r²SCAN+rVV10 predicts that the reaction O-H* + HfCp(NMe2)3 → O-Hf(C5H5)(NMe2)2* + HNMe2 (HfCp(NMe2)3 = (cyclopentadienyl)tris(dimethylamido)hafnium) at a full inhibitor layer of 1-hexyne (bound by BuCCH + OH* → C6H9* + H2O; 5.0 per nm²), less one molecule per cell, on a-HfO$_2$ with a surface OH coverage of 6.7 per nm² (1.19 nm² supercell) (remark: not checked against measurements; from a constrained structure, not a true saddle; one patch of a glass that a learned potential made) has an E$_{TS}$ − E(separated reactants) of 2.64 eV, a reaction barrier from the adsorbed state of 3.51 eV and a TS energy on the inhibited surface relative to that on the uninhibited surface, each at its best site of 4.37 eV.